Calculated properties

Calculations on polar orthorhombic (Pca21) ZrO2 with Sc on 3.12% of the cation sites and H on 1.56% of the anion sites (stress-free, one quasi-random Zr31ScO63H cell, single domain, axis 1 the long one and 3 along the polarization as counted from fluorite) with LDA (remark: not checked against measurements) yield a piezoelectric modulus e33 of -1.69 C/m², a piezoelectric modulus e31 of -1.13 C/m², a piezoelectric modulus e32 of -1.66 C/m², a piezoelectric modulus e15 of -0.18 C/m² and a piezoelectric modulus e24 of 0.73 C/m².
Calculations on polar o-Hf0.25Zr0.75O2 with 3.12% of the cations replaced by Si (stress-free, one quasi-random Zr24Hf7SiO64 cell, single domain, axis 1 the long one and 3 along the polarization as counted from fluorite) with LDA (remark: not checked against measurements) yield a piezoelectric modulus e33 of -1.79 C/m², a piezoelectric modulus e31 of -1.50 C/m², a piezoelectric modulus e32 of -1.71 C/m², a piezoelectric modulus e15 of -0.27 C/m² and a piezoelectric modulus e24 of 0.90 C/m².
Calculations on polar orthorhombic (Pca21) Hf0.25Zr0.75O2 with Al on 6.25% of the cation sites and compensating vacancies on 1.56% of the O sites (stress-free, one quasi-random Zr23Hf7Al2O63 cell, single domain, axis 1 the long one and 3 along the polarization as counted from fluorite) with r²SCAN (remark: not checked against measurements; functionals disagree widely) yield a piezoelectric modulus e33 of -1.10 C/m².
Calculations on polar orthorhombic (Pca21) Hf0.5Zr0.5O2 with Ti on 12.5% of the cation sites ((111) film at -2% biaxial strain, one quasi-random Hf14Zr14Ti4O64 cell, single domain, axis 1 the long one and 3 along the polarization as counted from fluorite) with r²SCAN+rVV10 (remark: not checked against measurements) yield a piezoelectric modulus e33 of -2.06 C/m², a piezoelectric modulus e31 of -1.91 C/m², a piezoelectric modulus e32 of -2.11 C/m², a piezoelectric modulus e15 of -0.31 C/m² and a piezoelectric modulus e24 of 0.85 C/m².
With r²SCAN, we obtain for Mg-doped wurtzite ZnS with Mg on 4.17% of cation sites (stress-free, one quasi-random Zn46Mg2S48 cell, single domain) (remark: not checked against measurements) a piezoelectric modulus e33 of 0.18 C/m², a piezoelectric modulus e31 of -0.15 C/m², a piezoelectric modulus e15 of -0.11 C/m² and an effective thin-film piezoelectric coefficient e31,f of -0.21 C/m².
With HSE06, we obtain for GaN (wurtzite), Be content 4.17% and Hf content 4.17% of cation sites (stress-free, one quasi-random Ga44Be2Hf2N48 cell, single domain) (remark: not checked against measurements) a piezoelectric modulus e33 of 0.83 C/m², a piezoelectric modulus e31 of -0.40 C/m², a piezoelectric modulus e15 of -0.27 C/m² and an effective thin-film piezoelectric coefficient e31,f of -0.62 C/m².
Calculations on Mg-doped wurtzite ZnS with Mg on 50% of cation sites (stress-free, one quasi-random Zn24Mg24S48 cell, single domain) with r²SCAN+rVV10 (remark: not checked against measurements) yield a piezoelectric modulus e33 of 0.45 C/m², a piezoelectric modulus e31 of -0.23 C/m², a piezoelectric modulus e15 of -0.18 C/m² and an effective thin-film piezoelectric coefficient e31,f of -0.41 C/m².
With LDA, we obtain for cation-codoped polar orthorhombic ZrO2 containing Zn (6.25% of cation sites) and W (6.25% of cation sites) (stress-free, one quasi-random Zr28Zn2W2O64 cell, single domain, axis 1 the long one and 3 along the polarization as counted from fluorite) (remark: not checked against measurements) a piezoelectric modulus e33 of -1.81 C/m², a piezoelectric modulus e31 of -1.67 C/m², a piezoelectric modulus e32 of -1.78 C/m², a piezoelectric modulus e15 of -0.20 C/m² and a piezoelectric modulus e24 of 0.79 C/m².
With r²SCAN+rVV10, we obtain for polar orthorhombic (Pca21) HfO2 with Lu on 6.25% of the cation sites and compensating vacancies on 1.56% of the O sites ((111) film at -2% biaxial strain, one quasi-random Hf30Lu2O63 cell, single domain, axis 1 the long one and 3 along the polarization as counted from fluorite) (remark: not checked against measurements) a piezoelectric modulus e33 of -1.57 C/m², a piezoelectric modulus e31 of -0.94 C/m², a piezoelectric modulus e32 of -1.41 C/m², a piezoelectric modulus e15 of -0.09 C/m² and a piezoelectric modulus e24 of 0.67 C/m².
With PBEsol, we obtain for cation-codoped polar orthorhombic HfO2 containing La (6.25% of cation sites) and W (3.12% of cation sites) (stress-free, one quasi-random Hf29La2WO64 cell, single domain, axis 1 the long one and 3 along the polarization as counted from fluorite) (remark: not checked against measurements) a piezoelectric modulus e33 of -1.52 C/m², a piezoelectric modulus e31 of -1.92 C/m², a piezoelectric modulus e32 of -1.47 C/m², a piezoelectric modulus e15 of -0.26 C/m² and a piezoelectric modulus e24 of 0.66 C/m².
With r²SCAN+rVV10, we obtain for polar orthorhombic (Pca21) HfO2 with Mg on 6.25% of the cation sites and compensating vacancies on 3.12% of the O sites ((111) film at -2% biaxial strain, one quasi-random Hf30Mg2O62 cell, single domain, axis 1 the long one and 3 along the polarization as counted from fluorite) (remark: not checked against measurements) a piezoelectric modulus e33 of -1.23 C/m², a piezoelectric modulus e31 of -0.67 C/m², a piezoelectric modulus e32 of -1.19 C/m², a piezoelectric modulus e15 of -0.01 C/m² and a piezoelectric modulus e24 of 0.67 C/m².
Calculations on Y-substituted wurtzite ZnO (cation-site fraction 4.17%) with compensating cation vacancies (cation-site fraction 2.08%) (stress-free, one quasi-random Zn45Y2O48 cell, single domain) with HSE06 (remark: not checked against measurements) yield a piezoelectric modulus e33 of 1.27 C/m², a piezoelectric modulus e31 of -0.46 C/m², a piezoelectric modulus e15 of -0.39 C/m² and an effective thin-film piezoelectric coefficient e31,f of -1.06 C/m².
Calculations on cation-codoped polar orthorhombic HfO2 containing Mg (3.12% of cation sites) and W (3.12% of cation sites) (stress-free, one quasi-random Hf30MgWO64 cell, single domain, axis 1 the long one and 3 along the polarization as counted from fluorite) with r²SCAN (remark: not checked against measurements) yield a piezoelectric modulus e33 of -1.38 C/m², a piezoelectric modulus e31 of -2.31 C/m², a piezoelectric modulus e32 of -1.55 C/m², a piezoelectric modulus e15 of -0.37 C/m² and a piezoelectric modulus e24 of 0.61 C/m².
With r²SCAN+rVV10, we obtain for Cd-doped wurtzite ZnO with Cd on 25% of cation sites ((0001) film at 0% biaxial strain, one quasi-random Zn36Cd12O48 cell, single domain) (remark: not checked against measurements) a piezoelectric modulus e33 of 1.46 C/m², a piezoelectric modulus e31 of -0.68 C/m², a piezoelectric modulus e15 of -0.54 C/m² and an effective thin-film piezoelectric coefficient e31,f of -1.57 C/m².
Calculations on polar orthorhombic (Pca21) ZrO2 with Ga on 12.5% of the cation sites and compensating vacancies on 3.12% of the O sites ((111) film at 0% biaxial strain, one quasi-random Zr28Ga4O62 cell, single domain, axis 1 the long one and 3 along the polarization as counted from fluorite) with r²SCAN+rVV10 (remark: not checked against measurements; the polar phase is strongly distorted) yield a piezoelectric modulus e33 of -0.99 C/m², a piezoelectric modulus e31 of 0.23 C/m², a piezoelectric modulus e32 of -2.15 C/m², a piezoelectric modulus e15 of -0.08 C/m² and a piezoelectric modulus e24 of 1.04 C/m².
With LDA, we obtain for polar orthorhombic (Pca21) ZrO2 with Sn on 6.25% of the cation sites ((001) film at +2% biaxial strain, one quasi-random Zr30Sn2O64 cell, single domain, axis 1 the long one and 3 along the polarization as counted from fluorite) (remark: not checked against measurements) a piezoelectric modulus e33 of -2.62 C/m², a piezoelectric modulus e31 of -2.97 C/m², a piezoelectric modulus e32 of -2.24 C/m², a piezoelectric modulus e15 of -0.50 C/m² and a piezoelectric modulus e24 of 0.54 C/m².